formula; space group; case; theory; remark; result
bare (0001) surface of α-Al₂O₃; -; N atom (bonded to 2 C and Zr) of intact adsorbed ZrCp(NMe2)3, coverage 0.73 per nm²; PBEsol ΔSCF on r2SCAN+rVV10 geometries; "not checked against measurements; partly dissociated, with a bond stretched by over 18%; at best metastable, as a reacted form is lower"; N 1s CLS relative to gas-phase ZrCp(NMe2)3 reference (N bonded to 2 C and Zr, mean over 3 atoms) 0.08 eV
bare C54-TiSi2(001); -; N atom (bonded to 2 C and Zr) of intact adsorbed Zr(NMe2)4, coverage 0.64 per nm²; PBEsol ΔSCF on r2SCAN+rVV10 geometries; "not checked against measurements; the thin slab distorts; the surface is metastable, as it has a lower form; a bond of the surface opens; the hole is probably overscreened in this small cell; a charge-transfer final state, so the main line may lie higher"; N 1s XPS chemical shift vs. N bonded to 2 C and Zr in gas-phase Zr[N(CH3)2]4 (adsorbate-free surface work function added) -0.80 eV
fluorinated monoclinic HfO2(-111), with 18.3 F per nm²; -; N atom (bonded to N and C, and to Hf of the surface) of intact adsorbed benzotriazole, coverage 0.76 per nm²; PBEsol ΔSCF on r2SCAN+rVV10 geometries; "not checked against measurements; the surface is metastable, as it has a lower form; a bond of the surface opens"; core-level N 1s binding-energy shift (relative to N bonded to N and C in gaseous benzotriazole) 1.92 eV
SiO₂/Si₃N₄ stack; -; "N atom (bonded to 3 Si at 1.68 to 1.86 Å; 2.9 Å from the defect's centre; 6.3 Å into the amorphous Si3N4 from the other interface) at an N vacancy (charge -3; 6.2 Å into the amorphous Si3N4 from the interface) in a stack"; r2SCAN ΔSCF on HSE06 geometries; "atoms' shifts narrowly missed their lab check; one small model of the interface; not converged with the cell's size"; N 1s core-level shift relative to the same atom in the defect-free structure -2.54 eV
bare β-Si3N4(10-10); -; "N atom (in C6H17HfN3; bonded to 2 C and Hf; one of 2 alike) of reacted Hf(NMe2)4 (split into C6H17HfN3 (on N and Si), H (on N) and C2H6N (on Si)), coverage 0.76 per nm²"; PBEsol ΔSCF on r2SCAN+rVV10 geometries; "not checked against measurements; other products may be lower"; N 1s core-level shift with respect to N bound to 2 C and Hf in gas-phase Hf(NMe2)4 0.95 eV
(2×2) phase of fcc-site O on Ir(111) at 1/4 ML coverage; -; "N atom (bonded to 2 C and Ta; N-C 1.40 to 1.46 Å, N-Ta 2.07 Å; one of 3 alike) of intact adsorbed Ta(NMe2)5, coverage 0.98 per nm²"; r2SCAN ΔSCF on r2SCAN+rVV10 geometries; "not checked against measurements; at best metastable, as a reacted form is lower"; "core-level N 1s binding-energy shift (relative to N bonded to 2 C and Ta in gaseous Ta(NMe2)5, a mean over 3 such atoms, after adding the adsorbate-free surface's work function) 0.49 eV; initial-state part of the N 1s shift (relative to N bonded to 2 C and Ta in gaseous Ta(NMe2)5, a mean over 3 such atoms, after adding the adsorbate-free surface's work function) 2.41 eV; final-state (screening) part of the N 1s shift (relative to N bonded to 2 C and Ta in gaseous Ta(NMe2)5, a mean over 3 such atoms, after adding the adsorbate-free surface's work function) -1.92 eV"
hexagonal GaN; -; In-for-Ga substitution adjacent to a Ga interstitial (In(Ga)–Gaᵢ), charge +1, atom: N with 3 Ga at 1.92 to 1.94 Å and 1 In at 2.11 Å, 2.1 Å from the defect; PBEsol ΔSCF on r2SCAN geometries; such values missed their lab check; E_B(N 1s) − E_B(N 1s, perfect crystal) 0.20 eV
h-BN; P6₃/mmc; Be-for-B substitution adjacent to antisite N on the B sublattice (Be(B)–N(B)), at the measured lattice, charge -1, atom: N with 3 N at 1.42 to 1.50 Å, part of the defect; HSE06 ΔSCF on r2SCAN geometries; such values missed their lab check; E_B(N 1s) − E_B(N 1s, perfect crystal) 2.37 eV
Si₃N₄ on (001)-oriented Si; -; "N atom (bonded to 3 Si at 1.66 to 1.83 Å; 3.4 Å from the defect's centre; 2.5 Å into the amorphous Si3N4 from the interface) at an N vacancy (charge +1; 3.2 Å into the amorphous Si3N4 from the interface) in a stack"; PBEsol ΔSCF on HSE06 geometries; "atoms' shifts narrowly missed their lab check; one small model of the interface; a final state kept from drawing electrons into an empty level"; "ΔE_B(N 1s) referenced to the average line position inside the a-Si₃N₄ layer without the defect 0.62 eV; N 1s binding energy shift due to initial-state effects, relative to the line averaged over the interior of the amorphous Si₃N₄ before the defect is introduced 0.77 eV; core-hole screening part of the nitrogen 1s XPS peak shift from the mean position inside the defect-free amorphous Si₃N₄ layer -0.15 eV"
F-terminated Si(100)-(2×1) (one F per dimer atom); -; "N atom (in C8H24N4Ta; bonded to 2 C and Ta; N-C 1.45 Å, N-Ta 2.00 Å; one of 2 alike) of reacted Ta(NMe2)5 (split into C8H24FN4Ta (with F from the slab, with no bond to the surface) and C2H6N (on Si)), coverage 0.85 per nm²"; PBEsol ΔSCF on r2SCAN+rVV10 geometries; "not checked against measurements; other products may be lower"; N 1s binding energy shift with respect to N bonded to 2 C and Ta in gaseous pentakis(dimethylamido)tantalum, average of 5 such atoms 0.75 eV
clean α-quartz SiO₂(0001), reconstructed with Si–O–Si bridges; -; "N atom (in C2H6N; bonded to 2 C, and to Si of the surface) of the adsorbed product of the step SiMe3(NMe2) → SiMe3* + NMe2*, coverage 0.70 per nm²"; PBEsol ΔSCF on r2SCAN+rVV10 geometries; "not checked against measurements; the product may have lower forms"; N 1s binding energy shift vs. N bound to 2 C and Si in gas-phase DMATMS 0.40 eV
Si₃N₄ on polar-face GaN; -; "N atom (bonded to 1 H at 1.02 Å and 3 Ga at 1.93 to 1.95 Å; bonded to the added H; 0.9 Å into the GaN from the interface at the N face (000-1) of GaN) at interstitial H (charge +1; 0.2 Å into the amorphous Si3N4 from the interface at the N face (000-1) of GaN) in a stack"; PBEsol ΔSCF on HSE06 geometries; "atoms' shifts narrowly missed their lab check; one small model of the interface"; "N 1s binding energy minus its average over interior sites of the GaN without the defect 1.33 eV; nitrogen 1s chemical shift excluding final-state screening, referred to the average photoemission line inside the GaN without the defect 0.79 eV; final-state contribution to the N 1s binding-energy shift relative to the mean line inside defect-free GaN 0.54 eV"
Si4O5N2 on Si(001); -; "N atom (bonded to 3 Si at 1.72 to 1.77 Å; 3.8 Å from the defect's centre; 1.7 Å into the amorphous Si4O5N2 from the interface) at a Si dangling bond (backed by three Si, a model of the Pb1 centre) with added O (charge +1; 0.5 Å into the Si from the interface) in a stack"; r2SCAN ΔSCF on HSE06 geometries; "atoms' shifts narrowly missed their lab check; one small model of the interface"; N 1s core-level shift relative to the same atom in the defect-free structure 0.77 eV
Ru(0001) slab with an ordered (2×2) overlayer of O adatoms in threefold hcp positions (¼ monolayer); -; N atom (bonded to C and Mo, and to 2 Ru of the surface) of intact adsorbed Mo(NtBu)2(NMe2)2, coverage 0.57 per nm²; RPBE ΔSCF on r2SCAN+rVV10 geometries; not checked against measurements; core-level N 1s binding-energy shift (relative to N bonded to C and Mo in gaseous Mo(NtBu)2(NMe2)2, after adding the adsorbate-free surface's work function) 0.54 eV
clean NiSi(010) slab (Miller indices referred to the Pnma cell with b shortest); -; "N atom (bonded to 2 C and Zr, and to Si of the surface; one of 2 alike) of intact adsorbed Zr(NEtMe)4, coverage 0.44 per nm²"; r2SCAN ΔSCF on r2SCAN+rVV10 geometries; "not checked against measurements; the thin slab distorts; the surface is metastable, as it has a lower form; partly dissociated, with a bond stretched by over 18%"; "core-level N 1s binding-energy shift (relative to N bonded to 2 C and Zr in gaseous Zr(NEtMe)4, after adding the adsorbate-free surface's work function) 0.96 eV; initial-state part of the N 1s shift (relative to N bonded to 2 C and Zr in gaseous Zr(NEtMe)4, after adding the adsorbate-free surface's work function) 2.85 eV; final-state (screening) part of the N 1s shift (relative to N bonded to 2 C and Zr in gaseous Zr(NEtMe)4, after adding the adsorbate-free surface's work function) -1.89 eV"
SiO₂ on polar-face GaN; -; "N atom (bonded to 4 Ga at 1.88 to 1.98 Å; 2.8 Å from the defect's centre; 1.4 Å into the GaN from the interface at the Ga face (0001) of GaN) at an O vacancy with added F (charge +1; 1.0 Å into the amorphous SiO2 from the interface at the Ga face (0001) of GaN) in a stack"; PBEsol ΔSCF on HSE06 geometries; "atoms' shifts narrowly missed their lab check; one small model of the interface"; "N 1s binding energy minus its average over interior sites of the GaN without the defect 0.69 eV; nitrogen 1s chemical shift excluding final-state screening, referred to the average photoemission line inside the GaN without the defect 0.61 eV; final-state contribution to the N 1s binding-energy shift relative to the mean line inside defect-free GaN 0.08 eV"